We ran r2SCAN on Y3ScGa2 (Ibam) and found that its density of states at the Fermi energy is 0.51 per eV per atom.
When V7Au (Pm-3) is calculated with r2SCAN, the formation enthalpy is -0.07 eV per atom.
When Mn4CoGaN2 (P-6m2) is calculated with r2SCAN, the Co-site Vzz is -4.80 ×10²¹ V/m², the asymmetry parameter of the electric field gradient at Co is 0.96, the unsigned quadrupole coupling constant (QCC) of Co is 48.7 MHz, the highest NQR transition frequency for Co is 9.40 MHz, the Ga-site Vzz is -11.3 ×10²¹ V/m² and the asymmetry parameter of the electric field gradient at Ga is 0.25.
When TiPdIn (Cmcm) is calculated with r2SCAN, the formation enthalpy is -0.49 eV per atom.
We ran r2SCAN+U on BaCaWF7 (P2_1/c) and found that its electron effective mass is 0.56 m0.
We ran r2SCAN on Cs5Au4I (P4/mmm) and found that its effective mass of conduction electrons within the a–b plane is 0.27 m0 and its electron effective mass along c is 3.9 m0.
We ran r2SCAN on BaAlGe (P-6m2) and found that its reflectivity at 450 nm is 32 %, its reflectivity at 550 nm is 41 %, its reflectivity at 633 nm is 40 % and its reflectivity at 650 nm is 39 %.
We ran r2SCAN on uranium digermanide (Cmmm) and found that its net spin moment is 0.00 Bohr magnetons per atom. Measurements on it find a saturation moment per atom of 0.48 μB (magnetic measurement).
When Y5Sn (Cmmm) is calculated with r2SCAN, the formation enthalpy is -0.27 eV per atom.
When ScHfFe2Al4 (Pm) is calculated with r2SCAN, the Fe–Al nearest-neighbor distance is 2.46 Å, the Hf–Fe nearest-neighbor distance is 2.69 Å and the Sc–Fe nearest-neighbor distance is 2.69 Å.
We ran r2SCAN on Ti2AuC (Cmcm) and found that its DOS(EF) (with SOC) is 0.67 per eV per atom.
We ran r2SCAN on TaAu3Zn2 (P4/mmm) and found that its plasma frequency is 6.72 eV, its √⟨v_F²⟩ is 9.14 ×10⁵ m/s, its ρλ is 10.2 ×10⁻¹⁶ Ω m², its smallest intraband plasma frequency is 5.18 eV, its largest principal plasma frequency is 7.37 eV and its ρλ along the most favorable axis is 8.41 ×10⁻¹⁶ Ω m².
We ran r2SCAN on ScTiSnN (P63mc) and found that its bare Drude plasma energy is 4.63 eV, its smallest eigenvalue of the unscreened plasma frequency tensor is 2.82 eV, its lowest plasmon energy is 6.83 eV, its solar absorptivity of the opaque material is 45 %, its light transmittance τv of a 10 nm layer is 26 % and its spectral extent of optical hyperbolicity is 0.00 eV.
We ran r2SCAN+rVV10 on La8ZnBi5 (I-4) and found that its Bi 6s orbital occupancy per atom is 1.6, its occupied Bi 6s band centre relative to EF is -10.92 eV, its Bi 6p orbital occupancy per atom is 3.6 and its occupied Bi 6p band centre relative to EF is -2.51 eV.
We ran r2SCAN on Pt2GaGe (P2_1/m) and found that its formation enthalpy is -0.61 eV per atom.
We ran r2SCAN+rVV10 shifted to the HSE06 gap on Na3MgIn3Cl8 (R-3m) and found that its direct-transition absorption onset at α = 1 × 10⁴ cm⁻¹ is 3.58 eV, its theoretical offset of the absorption onset above the band gap is 0.52 eV, its direct-transition absorption onset at α = 10 × 10⁴ cm⁻¹ is 3.67 eV, its direct-transition absorption coefficient α(589 nm) is 0.00 per μm and its ideal solar cell efficiency η (thickness L = 0.5 μm, direct absorption) is 0.8 %.